Compound	Space group	System	Functional	Remark	Result
BaMg2AuSi	I4mm	(100) surface, 9.1 Å film	PET-OMat-S (machine-learned potential)	-	specific surface energy 0.73 J/m²
Hf2Pd	Fd-3m	neutral N interstitial, 24-atom cell, Hf-rich	SOGGA	doubtful: it includes the strain energy of another functional's geometry	defect formation enthalpy ΔHf -4.68 eV
SrIn2SnO6 (strontium indium tin oxide)	R-3	-	MACE-MPA-0 (machine-learned potential)	-	elastic constant C44 26.64 GPa; ν_VRH 0.285; longitudinal acoustic velocity (polycrystalline average) 5.127 km/s; isotropic aggregate VS 2.810 km/s; Debye characteristic temperature from elastic data 369.2 K
MgCN2	R-3m	nickel substitutional on magnesium (Ni_{Mg}), substituted fraction x = 1/16	PBEsol	doubtful	calculated maximum gap around the Fermi energy 1.595 eV
Ti5WCo4	P4/mmm	(101) surface, 11.8 Å film	r²SCAN+rVV10	-	electronic DOS in a window of about ±0.2 eV centered on the Fermi energy 1.184 states/eV per atom
(001)-oriented rock-salt InSe surface	Fm-3m	11.6 Å thick	r2SCAN	-	electronic DOS in a window of about ±0.2 eV centered on the Fermi energy 0.396 states/eV per atom
Rb2NbBr2I4	C2/m	tellurium substitutional on iodine (Te_{I}) (3-fold site), substituted fraction x = 1/16	HSE06	doubtful: it includes the strain energy of another functional's geometry	energy of substitution 0.58 eV
Rb2AgVSe4 (rubidium silver vanadium selenide)	Fddd	tungsten substitutional on vanadium (W_{V}), substituted fraction x = 1/4	rMS-RPBEl	-	net spin magnetisation per cell 1 μ_B; highest spin moment of any atom 1.046 μ_B
GdAgGe (gadolinium silver germanide)	P-62m	-	HSE06	doubtful: it includes the strain energy of another functional's geometry	formation enthalpy -0.67 eV atom⁻¹
CaY2HfP4	P2/m	neutral Ca vacancy, 32-atom cell, from the pure elements	r²SCAN+SOC	doubtful: it includes the strain energy of another functional's geometry	defect formation enthalpy ΔHf 5.56 eV
Li2ClBr	I-42d	S substituting for Cl, 1 in 8	MS-PBEl	-	net spin magnetisation per cell 1.002 μ_B; highest spin moment of any atom 0.486 μ_B
alpha-Ge3N4	-	copper substitutional on germanium (Cu_{Ge}) (site 2 of 2), substituted fraction x = 1/12	r2SCAN	-	unit-cell parameter a 8.278 Å; lattice parameter c 5.929 Å; average distance from the dopant site to its 4 nearest neighbors 1.887 Å; per-atom volume change ΔV/V0 0.928 %
V-Al-Sn compound V6AlSn	Pm-3	neutral vacant tin site (Va_{Sn}), 32-atom supercell	HSEsol	-	electronic DOS in a window of about ±0.4 eV centered on the Fermi energy 1.048 states/eV per atom
MgBeZnTe3 (magnesium beryllium zinc telluride)	P3m1	(11-20) face, 10.6 Å thick	MS0	-	calculated Eg 2.42 eV
Cd2Zn3Te5	Cm	neutral H interstitial, 30-atom cell	N12-SX	doubtful: differences from other cells or methods may come from unequal k-meshes, smearings or other settings	highest spin moment of any atom 0.237 μ_B
Rb2LiRhH6 (rubidium lithium rhodium hydride)	P-3m1	(11-20) face, 5.9 Å thick	r2SCAN	-	E_vac − E_CBM 0.96 eV